r2SCAN meta-GGA run on SnMoS4 (space group P2/m) finished: calculated band gap = 0.00 eV
PBEsol0 run on SrCeO3 (space group P3m1), -1% biaxial strain in the (0001) plane finished: calculated band gap = 4.31 eV
r2SCAN+D3(BJ)-ATM run on TiO2 (space group P21/c), on the lattice of HfO2 finished: calculated band gap = 2.94 eV; vs lab value: unstrained TiO2 (phase not stated): band gap = 3.2 eV (pure)
r2SCAN meta-GGA run on HfTiZr2O8 (space group I-42m), -1.5% uniaxial strain along [001] finished: calculated band gap = 3.83 eV
rev-vdW-DF2 run on InGaO2 (space group Pna21) finished: calculated band gap = 0.99 eV
HSE06@PBE run on BaO2 (space group Pnma), at 4.5 GPa finished: calculated band gap = 5.38 eV
LDA (VWN) run on GaAlAs2 (space group P3m1) finished: calculated band gap = 0.58 eV
HSE06@PBE run on wurtzite BeTe, +1.5% uniaxial strain along [11-20], other dimensions held finished: calculated band gap = 2.69 eV; vs lab value: unstrained BeTe (F-43m): band gap = 2.8 eV